Calculated properties

DFT (r2SCAN) run on HfN4W3 (#12) finished: ⟨dNN⟩ (W site, 6-fold coordination) = 2.199 angstrom
r²SCAN+rVV10 run on PtS10W4 (#12) finished: ⟨dNN⟩ (W site, 6-fold coordination) = 2.442 angstrom
rev-vdW-DF2 run on WPtS2Se2 (Pm) finished: ⟨dNN⟩ (W site, 6-fold coordination) = 2.496 angstrom
DFT (r2SCAN) run on Ba4O7SW2 (#12) finished: ⟨dNN⟩ (W site, 6-fold coordination) = 2.085 angstrom